Computed values

## HgSO₄ (No. 31)
MACE-MPA-0 (machine-learned potential) results
arithmetic mean of the Voigt and Reuss shear moduli: 17.69 GPa
Young's modulus E in the Hill approximation: 47.31 GPa

## SnGeSi₂O₈ (No. 1), under biaxial strain of -1.5% in the (001) plane
r²SCAN results
lattice parameter a: 5.049 Å
cell length b: 5.129 Å
c lattice constant: 9.099 Å
mass per unit volume: 3.189 g/cm^3
mean nearest-neighbour (NN) spacing: 1.685 Å
minimum distance from Ge to its nearest neighbors: 1.740 Å

## CsNiGaF6 (Imma)
r²SCAN results
net magnetization: 0.00 μB/atom

## Mo₂SeTe₃ (No. 156), [0001] axis strained by +1.6%, remaining dimensions unchanged
GW (G0W0@PBEsol) results
calculated band-gap energy: 1.01 eV